DFT results

Random substitution of silicon by tantalum in tantalum disilicide (TaSi2) (space group P6_222, #180) (18% of Si sites, equivalent to 12.2 per 100 total lattice sites, no thermal vibrations, isotropic average) was studied in r2SCAN + Kubo-Greenwood on PBEsol geometries (remark: not checked against measurements), where its ρ_0 equals 203 μΩ·cm and its ratio of residual resistivity ρ_0 to defect content equals 17 μΩ cm per % of sites.
Randomly placed H atoms on N sites in W2N (space group I41/amd) (12.0 per 100 lattice sites, or 36% of the N sites, atoms at rest, averaged over directions) was studied in LDA + Kubo-Greenwood on PBEsol geometries (remark: not checked against measurements), where its ρ_0 equals 77.8 μΩ·cm and its ratio of residual resistivity ρ_0 to defect content equals 6.5 μΩ cm per % of sites.
Random substitution of nickel by aluminum in nickel monoaluminide (NiAl) (space group Pm-3m, #221) (6% of Ni sites, equivalent to 2.8 per 100 total lattice sites, no thermal vibrations, isotropic average) was studied in r2SCAN + Kubo-Greenwood on PBEsol geometries (remark: not checked against measurements), where its ρ_0 equals 6.6 μΩ·cm and its ratio of residual resistivity ρ_0 to defect content equals 2.3 μΩ cm per % of sites.
Within r2SCAN + Kubo-Greenwood on PBEsol geometries, randomly located nitrogen vacancy defects (V_N) in zirconium nitride (ZrN) (space group Fm-3m, #225) (12% of N sites, equivalent to 5.8 per 100 total lattice sites, no thermal vibrations, isotropic average) (remark: not checked against measurements) is found to have a ρ_0 of 69.2 μΩ·cm and a ratio of residual resistivity ρ_0 to defect content of 12 μΩ cm per % of sites.
Randomly placed Si vacancies in MoSi2 (space group I4/mmm) (3.2 per 100 lattice sites, or 5% of the Si sites, atoms at rest, averaged over directions) was studied in LDA + Kubo-Greenwood on PBEsol geometries (remark: not checked against measurements; the host has few or slow carriers, so it may be off severalfold), where its ρ_0 equals 138 μΩ·cm and its ratio of residual resistivity ρ_0 to defect content equals 43 μΩ cm per % of sites.
Within r2SCAN + Kubo-Greenwood on PBEsol geometries, randomly placed interstitial N atoms in Cu (space group Fm-3m) (12.0 per 100 lattice sites, atoms at rest, averaged over directions) (remark: not checked against measurements) is found to have a ρ_0 of 134 μΩ·cm and a ratio of residual resistivity ρ_0 to defect content of 11 μΩ cm per % of sites.
Site-exchange disorder in palladium silicide (Pd2Si) (space group P-62m, #189) (long-range order parameter S = 0.50, with 1 fully ordered and 0 fully disordered, static lattice, directionally averaged) was studied in PBEsol + Kubo-Greenwood (remark: not checked against measurements; part may come from the host's own distortion; the lattice partly rebuilt itself on relaxing; a cell changed shape, which a film might not allow), where its ρ_0 equals 148 μΩ·cm.
Site-exchange disorder in titanium monosilicide (TiSi) (space group Pnma, #62) (long-range order parameter S = 0.75, with 1 fully ordered and 0 fully disordered, static lattice, directionally averaged) was studied in PBEsol + Kubo-Greenwood (remark: not checked against measurements; may be somewhat high, as the method gives the perfect crystal a resistivity too; the host has few or slow carriers, so it may be off severalfold; run without spin, though such a defect may be magnetic; the lattice partly rebuilt itself on relaxing; a cell changed shape, which a film might not allow), where its ρ_0 equals 185 μΩ·cm.
NiSi2 with an amorphous structure (quenched from the melt, no thermal motion) was studied in r2SCAN + Kubo-Greenwood on PBEsol geometries (remark: this method missed its lab check on glasses; such Si-rich glasses come out far too low; a learned potential made the glass), where its ρ_res equals 163 μΩ·cm.
Randomly placed Al vacancies in Al3Sc (space group Pm-3m) (5.8 per 100 lattice sites, or 8% of the Al sites, atoms at rest, averaged over directions) was studied in r2SCAN + Kubo-Greenwood on PBEsol geometries (remark: not checked against measurements), where its ρ_0 equals 68.4 μΩ·cm and its ratio of residual resistivity ρ_0 to defect content equals 12 μΩ cm per % of sites.
Randomly located silicon vacancy defects (V_Si) in rhodium silicide (RhSi) (space group Pnma, #62) (12% of Si sites, equivalent to 6.0 per 100 total lattice sites, no thermal vibrations, isotropic average) was studied in r2SCAN + Kubo-Greenwood on PBEsol geometries (remark: not checked against measurements; the host has few or slow carriers, so it may be off severalfold; a cell changed shape, which a film might not allow), where its ρ_0 equals 194 μΩ·cm and its ratio of residual resistivity ρ_0 to defect content equals 32 μΩ cm per % of sites.
Within PBEsol + Kubo-Greenwood, randomly located titanium vacancy defects (V_Ti) in titanium aluminide (TiAl) (space group P4/mmm, #123) (6% of Ti sites, equivalent to 2.9 per 100 total lattice sites, no thermal vibrations, isotropic average) (remark: not checked against measurements) is found to have a ρ_0 of 45.5 μΩ·cm and a ratio of residual resistivity ρ_0 to defect content of 15 μΩ cm per % of sites.
Within r2SCAN + Kubo-Greenwood on PBEsol geometries, random substitution of silicon by carbon in tungsten disilicide (WSi2) (space group I4/mmm, #139) (9% of Si sites, equivalent to 5.8 per 100 total lattice sites, no thermal vibrations, isotropic average) (remark: not checked against measurements; over 15% unsure, as the sampled cells differ; the extrapolation to zero broadening is over 20% unsure; the cells have too few levels near the Fermi level for a sure extrapolation; the host has few or slow carriers, so it may be off severalfold; many defects may have changed form on relaxing; some light atoms bonded to each other) is found to have a ρ_0 of 75.9 μΩ·cm and a ratio of residual resistivity ρ_0 to defect content of 13 μΩ cm per % of sites.
Ru80N20 with an amorphous structure (quenched from the melt, no thermal motion) was studied in r2SCAN + Kubo-Greenwood on PBEsol geometries (remark: this method missed its lab check on glasses; a learned potential made the glass), where its ρ_res equals 109 μΩ·cm.
Randomly placed N vacancies in TaN (space group Fm-3m) (2.9 per 100 lattice sites, or 6% of the N sites, atoms at rest, averaged over directions) was studied in PBEsol + Kubo-Greenwood (remark: not checked against measurements; may be somewhat high, as the method gives the perfect crystal a resistivity too; the perfect host distorts too; part may come from the host's own distortion), where its ρ_0 equals 57.3 μΩ·cm and its ratio of residual resistivity ρ_0 to defect content equals 20 μΩ cm per % of sites.
Within LDA + Kubo-Greenwood on PBEsol geometries, randomly located silicon vacancy defects (V_Si) in Rh2Si (space group Pnma, #62) (19% of Si sites, equivalent to 6.2 per 100 total lattice sites, no thermal vibrations, isotropic average) (remark: not checked against measurements; may be somewhat high, as the method gives the perfect crystal a resistivity too; the perfect host distorts too) is found to have a ρ_0 of 85.5 μΩ·cm and a ratio of residual resistivity ρ_0 to defect content of 14 μΩ cm per % of sites.
Randomly placed Al atoms on Ca sites in Al2Ca (space group Fd-3m) (5.9 per 100 lattice sites, or 18% of the Ca sites, atoms at rest, averaged over directions) was studied in PBEsol + Kubo-Greenwood (remark: not checked against measurements), where its ρ_0 equals 32.2 μΩ·cm and its ratio of residual resistivity ρ_0 to defect content equals 5.5 μΩ cm per % of sites.
Within PBEsol + Kubo-Greenwood, site-exchange disorder in Al8Mo3 (space group C2/m, #12) (long-range order parameter S = 0.01, with 1 fully ordered and 0 fully disordered, static lattice, directionally averaged) (remark: not checked against measurements; a cell changed shape, which a film might not allow) is found to have a ρ_0 of 143 μΩ·cm.
Randomly placed Ti atoms on Ta sites in Ta2N (space group P-3m1) (3.0 per 100 lattice sites, or 5% of the Ta sites, atoms at rest, averaged over directions) was studied in LDA + Kubo-Greenwood on PBEsol geometries (remark: not checked against measurements; the extrapolation to zero broadening is over 20% unsure; may be somewhat high, as the method gives the perfect crystal a resistivity too), where its ρ_0 equals 3.7 μΩ·cm and its ratio of residual resistivity ρ_0 to defect content equals 1.2 μΩ cm per % of sites.
Random substitution of nitrogen by chlorine in hafnium nitride (HfN) (space group Fm-3m, #225) (12% of N sites, equivalent to 5.8 per 100 total lattice sites, no thermal vibrations, isotropic average) was studied in PBEsol + Kubo-Greenwood (remark: not checked against measurements), where its ρ_0 equals 32.8 μΩ·cm and its ratio of residual resistivity ρ_0 to defect content equals 5.7 μΩ cm per % of sites.
Random substitution of silicon by ruthenium in Ru2Si (space group Pnma, #62) (19% of Si sites, equivalent to 6.2 per 100 total lattice sites, no thermal vibrations, isotropic average) was studied in LDA + Kubo-Greenwood on PBEsol geometries (remark: not checked against measurements), where its ρ_0 equals 136 μΩ·cm and its ratio of residual resistivity ρ_0 to defect content equals 22 μΩ cm per % of sites.
Within PBEsol + Kubo-Greenwood, randomly placed interstitial O atoms in Ru (space group P63/mmc) (12.0 per 100 lattice sites, atoms at rest, averaged over directions) (remark: not checked against measurements) is found to have a ρ_0 of 77.0 μΩ·cm and a ratio of residual resistivity ρ_0 to defect content of 6.4 μΩ cm per % of sites.
Within PBEsol + Kubo-Greenwood, randomly placed Hf atoms on Al sites in Al3Hf (space group I4/mmm) (D022 structure, 6.2 per 100 lattice sites, or 8% of the Al sites, atoms at rest, averaged over directions) (remark: not checked against measurements; spin-orbit coupling, which is left out, would probably raise it) is found to have a ρ_0 of 143 μΩ·cm and a ratio of residual resistivity ρ_0 to defect content of 23 μΩ cm per % of sites.
Within PBEsol + Kubo-Greenwood, amorphous Zr4Al3 (melt-quenched, atoms at rest) (remark: the same calculation in r2SCAN missed its lab check on glasses; a learned potential made the glass) is found to have a ρ_res of 176 μΩ·cm.
Within r2SCAN + Kubo-Greenwood on PBEsol geometries, random substitution of silicon by titanium in titanium disilicide (TiSi2) (space group Fddd, #70) (9% of Si sites, equivalent to 6.2 per 100 total lattice sites, no thermal vibrations, isotropic average) (remark: not checked against measurements) is found to have a ρ_0 of 126 μΩ·cm and a ratio of residual resistivity ρ_0 to defect content of 20 μΩ cm per % of sites.
Random substitution of tantalum by aluminum in tantalum trialuminide (Al3Ta) (space group I4/mmm, #139) (tetragonal D022, Ta-site defect fraction 25%, equivalent to 6.2 in every 100 lattice sites, static atoms, orientationally averaged) was studied in LDA + Kubo-Greenwood on PBEsol geometries (remark: not checked against measurements; unreliable and perhaps mostly an artifact, as the method gives even the perfect crystal a sizable resistivity; the host has few or slow carriers, so it may be off severalfold; spin-orbit coupling, which is left out, would probably raise it), where its ρ_0 equals 180 μΩ·cm and its ratio of residual resistivity ρ_0 to defect content equals 29 μΩ cm per % of sites.
Within LDA + Kubo-Greenwood on PBEsol geometries, randomly located aluminum vacancy defects (V_Al) in Al4Ca (space group I4/mmm, #139) (8% of Al sites, equivalent to 6.0 per 100 total lattice sites, no thermal vibrations, isotropic average) (remark: not checked against measurements; the lattice partly rebuilt itself on relaxing; a cell changed shape, which a film might not allow) is found to have a ρ_0 of 59.9 μΩ·cm and a ratio of residual resistivity ρ_0 to defect content of 10 μΩ cm per % of sites.
Within LDA + Kubo-Greenwood on PBEsol geometries, random substitution of ruthenium by silicon in ruthenium monosilicide (RuSi) (space group Pm-3m, #221) (12% of Ru sites, equivalent to 6.1 per 100 total lattice sites, no thermal vibrations, isotropic average) (remark: not checked against measurements; many defects may have changed form on relaxing; not fully relaxed) is found to have a ρ_0 of 85.8 μΩ·cm and a ratio of residual resistivity ρ_0 to defect content of 14 μΩ cm per % of sites.
Within PBEsol + Kubo-Greenwood, randomly placed Mo atoms on Al sites in Al5Mo (space group R-3c) (6.2 per 100 lattice sites, or 8% of the Al sites, atoms at rest, averaged over directions) (remark: not checked against measurements; the true value may be far higher, owing to localization) is found to have a ρ_0 of 302 μΩ·cm and a ratio of residual resistivity ρ_0 to defect content of 48 μΩ cm per % of sites.
Random substitution of silicon by phosphorus in cobalt disilicide (CoSi2) (space group Fm-3m, #225) (9% of Si sites, equivalent to 5.8 per 100 total lattice sites, no thermal vibrations, isotropic average) was studied in LDA + Kubo-Greenwood on PBEsol geometries (remark: not checked against measurements; the extrapolation to zero broadening is over 20% unsure), where its ρ_0 equals 4.4 μΩ·cm and its ratio of residual resistivity ρ_0 to defect content equals 0.76 μΩ cm per % of sites.
Within PBEsol + Kubo-Greenwood, HfSi2 with an amorphous structure (quenched from the melt, no thermal motion) (remark: the same calculation in r2SCAN missed its lab check on glasses; such Si-rich glasses come out far too low; a learned potential made the glass) is found to have a ρ_res of 156 μΩ·cm.
Randomly placed Ir vacancies in IrSi (space group Pnma) (12.0 per 100 lattice sites, or 24% of the Ir sites, atoms at rest, averaged over directions) was studied in LDA + Kubo-Greenwood on PBEsol geometries (remark: not checked against measurements; the true value may be far higher, owing to localization; part may come from the host's own distortion; a cell changed shape, which a film might not allow), where its ρ_0 equals 542 μΩ·cm and its ratio of residual resistivity ρ_0 to defect content equals 45 μΩ cm per % of sites.